Calculations on the band of the N-N stretch of NH2 bonded to N (one mode per cell) at the reacting site after the step O-MoCl4* + N2H4 → O-MoCl3(NHNH2)* + HCl (earlier: MoCl5 binds at O-H and loses Cl as HCl) on SiO₂(101) (α-cristobalite, 4.9 single silanols/nm²) (1.6 nm² surface cell) with rev-vdW-DF2 (remark: not checked against measurements; the product may have lower forms) yield an infrared intensity per cell for polarization perpendicular to the surface of 16 km/mol.